crystal, method, remark, result
amorphous Ge40Ga25Se30Te5, r2SCAN+rVV10, a learned potential made the glass, density (d) 5.058 g/cm3; Young's modulus E 55.3 GPa; average coordination number Z 3.53; avg. bond length 2.491 Å; E_form -0.192 eV atom⁻¹
glassy silicon lanthanum oxide (La/(Si+La) = 0.3), HSE06 hybrid DFT, a learned potential made the glass, calculated band gap (tail states included) 5.97 eV
"glassy bismuth titanium niobium oxide (Ti/(Bi+Ti+Nb) = 0.25, Nb/(Bi+Ti+Nb) = 0.07)", r2SCAN with HSE06's shift, a learned potential made the glass, calculated Tauc band gap 3.51 eV; refractive index at 633 nm 2.343
"melt-quenched amorphous Fe-B-Nb-Cu (15 at.% B, 14 at.% Nb and 8 at.% Cu, balance Fe)", r2SCAN meta-GGA, a learned potential made the glass, density (d) 7.735 g/cm3; average coordination number Z 12.2; avg. bond length 2.551 Å; E_form 0.0749 eV atom⁻¹
"glassy Ge-Te-Se (33 at.% Te and 27 at.% Se, balance Ge)", r2SCAN+rVV10, a learned potential made the glass, density (d) 5.015 g/cm3; Young's modulus E 21.7 GPa; average coordination number Z 2.79; avg. bond length 2.552 Å; E_form -0.0455 eV atom⁻¹
glassy SiB1.636C1.091N0.818 (2.424 g/cm3), r2SCAN+rVV10, a learned potential made the glass, Young's modulus E 221 GPa; avg. bond length 1.732 Å; E_form -0.174 eV atom⁻¹; P -3.0 GPa
glassy GeTe4Se5, r2SCAN with HSE06's shift, a learned potential made the glass, refractive index at 1550 nm 3.744
"glassy Te-Ge-Se (37 at.% Ge and 13 at.% Se, balance Te)", r2SCAN+rVV10, a learned potential made the glass, density (d) 5.251 g/cm3; Young's modulus E 23.2 GPa; average coordination number Z 2.75; avg. bond length 2.619 Å; E_form 0.00834 eV atom⁻¹
amorphous Si52La38Ca10 oxynitride with 20% N, r2SCAN with HSE06's shift, a learned potential made the glass, calculated Tauc band gap 4.66 eV; refractive index at 633 nm 1.892
amorphous As5Se55S40, r2SCAN+rVV10, a learned potential made the glass, density (d) 3.388 g/cm3; Young's modulus E 10.6 GPa; average coordination number Z 2.05; avg. bond length 2.250 Å; E_form 0.0909 eV atom⁻¹
glassy hafnium lanthanum tantalum oxide (Hf0.9La0.05Ta0.05O2), r2SCAN with HSE06's shift, a learned potential made the glass, calculated Tauc band gap 5.32 eV; refractive index at 633 nm 2.069
"glassy S-Se-Ge (35 at.% Se and 5 at.% Ge, balance S)", r2SCAN+rVV10, a learned potential made the glass, density (d) 2.926 g/cm3; Young's modulus E 10.6 GPa; average coordination number Z 2.10; avg. bond length 2.194 Å; E_form 0.0488 eV atom⁻¹
"glassy Te-Ge-S (35 at.% Ge and 15 at.% S, balance Te)", r2SCAN meta-GGA, a learned potential made the glass, static dielectric constant ε_0 21.7
"glassy silicon yttrium aluminum boron oxide (Y/(Si+Y+Al+B) = 0.29, Al/(Si+Y+Al+B) = 0.17, B/(Si+Y+Al+B) = 0.09)", r2SCAN with HSE06's shift, a learned potential made the glass, calculated Tauc band gap 6.52 eV; refractive index at 633 nm 1.676
"glassy SiYBON (23.8 at.% Si, 8.4 at.% Y, 6.1 at.% B, 46.3 at.% O and 15.4 at.% N)", r2SCAN meta-GGA, a learned potential made the glass, static dielectric constant ε_0 8.24
amorphous Si80B20 oxynitride with 70% N, r2SCAN+rVV10, a learned potential made the glass, density (d) 2.747 g/cm3; Young's modulus E 187 GPa; mean cation coordination number 3.80; avg. bond length 1.671 Å; E_form -1.50 eV atom⁻¹